- monoclinic InSc2Y2N5 in C2/m, No. 12, (1 0 0) face, slab thickness = 19.2 Å: DFT-HSE06 electron affinity (EA) 2.86 eV
- GeH, 2D sheet: DFT-PBEsol electron affinity (EA) 3.66 eV
- wurtzite AlP in P6_3mc, No. 186, (10-10) face, slab thickness = 6.7 Å: DFT-r2SCAN electron affinity (EA) 3.81 eV
- MoSeTe in Cm, sheet, 2 layers: HSE06@PBE (remark: doubtful) electron affinity (EA) 3.45 eV
- orthorhombic ZnMgO2 in Pmc2_1, No. 26, (0 1 0) face, slab thickness = 16.8 Å: DFT-r2SCAN electron affinity (EA) 3.01 eV
- LiBeP in P4/nmm, (100) surface, 3.6 Å film: DFT-PBE electron affinity (EA) 2.27 eV
- Al4Ga2Se3S3, sheet: DFT-PBE (remark: doubtful) electron affinity (EA) 3.96 eV
- tetragonal CuBiSeO in P4/nmm, No. 129, (1 0 0) face, slab thickness = 7.8 Å: DFT-PBEsol electron affinity (EA) 3.79 eV
- trigonal Mg2CaSb2 in P-3m1, No. 164, (10-11) face, slab thickness = 17.7 Å: DFT-PBE electron affinity (EA) 3.95 eV
- orthorhombic In3P2As in Imm2, No. 44, (1 0 0) face, slab thickness = 4.2 Å: DFT-PBE electron affinity (EA) 3.34 eV
- α-Sn in Fd-3m, (111) surface, 11.5 Å film, hydrogen-capped: AM05 electron affinity (EA) 4.43 eV
- YScInN3 in I4mm, (110) surface, 9.5 Å film: DFT-PBE electron affinity (EA) 2.97 eV
- monoclinic NaN3, (1 0 0) face, slab thickness = 17.7 Å: DFT-PBEsol electron affinity (EA) 1.51 eV
- trigonal Zn3S2Se in P3m1, No. 156, (11-20) face, slab thickness = 3.9 Å: DFT (LDA) electron affinity (EA) 3.60 eV
- BaAgAs in P63/mmc, (11-20) surface, 9.1 Å film: DFT-PBEsol electron affinity (EA) 2.96 eV
- rhombohedral ZnCdSeTe in R3m, No. 160, (11-20) face, slab thickness = 4.3 Å: PBE+D3 electron affinity (EA) 3.35 eV
- ZrO2 in P42/nmc, (100) surface, 3.6 Å film: DFT-PBEsol electron affinity (EA) 2.62 eV; vs lab value: ZrO2 (phase not stated): electron affinity 2.5 eV
- SbAs in R3m, (11-20) surface, 6.1 Å film: DFT (LDA) electron affinity (EA) 4.50 eV
- CdO, (110)-oriented film, roughly 14 Å in thickness, outermost Cd sites occupied by Mg: DFT (LDA) electron affinity (EA) 5.05 eV
- hafnon (HfSiO4), (1 1 0) face, slab thickness = 7.0 Å: DFT-PBE electron affinity (EA) 3.66 eV
- orthorhombic InOBr in Pmmn, No. 59, 2D sheet, 2L: rev-vdW-DF2 electron affinity (EA) 5.28 eV
- rhombohedral Sb2STe2 in R3m, No. 160, 2D sheet, 2L: HSE03 (remark: doubtful) electron affinity (EA) 3.87 eV
- ZnO, (110) film, about 10 Å thick, with Cd for the outermost Zn: DFT-PBE electron affinity (EA) 4.91 eV
- trigonal Al2InP3 in P3m1, No. 156, (11-20) face, slab thickness = 4.0 Å: DFT-PBE electron affinity (EA) 3.70 eV
- monoclinic ZrHfO4 in Pc, No. 7, (0 1 0) face, slab thickness = 5.0 Å: DFT-PBEsol electron affinity (EA) 3.79 eV
- 2H-AlN, (11-20) face, slab thickness = 9.3 Å: PBE+D3 electron affinity (EA) 2.86 eV; vs lab value: AlN (wurtzite, P63mc): electron affinity 1.9 eV (298 K)
- trigonal WSeS in P-3m1, No. 164, 2D sheet, 5L: optB88-vdW (remark: doubtful) electron affinity (EA) 3.86 eV
- rhombohedral Hg2AsI in R3m, No. 160, (11-20) face, slab thickness = 8.9 Å: DFT (LDA) electron affinity (EA) 4.20 eV
- GeSb2S4, neutral germanium vacancy (V_Ge) in a sheet, 28 atoms/cell: DFT (LDA) (remark: doubtful) electron affinity (EA) 5.80 eV
- theta-Al2O3, (1 0 0) face, slab thickness = 11.5 Å: DFT-PBEsol electron affinity (EA) 2.66 eV; vs lab value: Al2O3 (amorphous): electron affinity 3 eV
- tetragonal AgSrSF in P4/nmm, No. 129, (1 0 0) face, slab thickness = 4.0 Å: rev-vdW-DF2 electron affinity (EA) 3.69 eV
- monoclinic TaAlN2O in Cc, No. 9, (0 1 0) face, slab thickness = 9.2 Å: DFT-PBE electron affinity (EA) 3.74 eV